Computed values

DFT (r2SCAN) gives Zn replacing Fe in L21 Co2FeAl (1 out of 8) a unit cell dimension a of 5.663 Å, an average distance from the dopant site to its 8 nearest neighbors of 2.485 Å and a lattice volume change on a per-atom basis of 0.224 %.
DFT (r2SCAN) gives the (100) surface of TiNbO4 (Pmma) (3.9 Å film) a calculated band gap of 0.00 eV.
DFT-PBEsol predicts that a neutral Ca vacancy in Ca6Ag16N (Im-3m) (46-atom cell, from the pure elements) has an energy of formation of 2.28 eV.
DFT (r2SCAN) predicts that a neutral C vacancy (site 1 of 6) in SnSi5C6 (Cm) (36-atom cell) has an average outward relaxation of the first-neighbor shell around the defect of -0.019 Å and a displacement d_max of the most displaced host atom of 0.213 Å.
DFT (r2SCAN) predicts that Sb replacing In (6-fold site) in Pt2In3 (P-3m1, no. 164) (1 out of 18) has a substitution energy of 1.12 eV.
hybrid DFT (HSE06) predicts that Cu replacing Cd in CdZn3O4 (Pmn21, no. 31) (1 out of 4) has a substitution energy of 1.38 eV.
DFT (r2SCAN) predicts that the (010) surface of HfIrAl2 (Cmcm) (14.3 Å film) has a γ_surf of 1.98 J m-2.
DFT-PBEsol predicts that a neutral Mn vacancy in MnPd6In (P4/mmm) (32-atom cell, from the pure elements) has an energy of formation of 2.44 eV.